{"compound": "InGaZnO4 (amorphous, quench rate = 270 K/ps)", "system": "Ga atom (bonded to 5 O; 3.97 Å from the defect) at an O vacancy (charge 0; the missing O was bonded to 1 In, 1 Ga and 2 Zn; nearest metals Zn at 1.7 Å, Zn at 1.7 Å, Ga at 1.7 Å, In at 2.4 Å and In at 3.4 Å)", "method": "DFT (r2SCAN)", "remark": "not checked against measurements; a learned potential made the glass; includes a lasting rearrangement of the glass; with the core hole its sign may differ", "Ga 1s binding energy shift in the initial-state approximation, relative to the Ga mean in the pristine film [eV]": -0.20, "initial-state contribution to the Ga 1s binding energy shift, referenced to the same atom with no defect present [eV]": -0.09}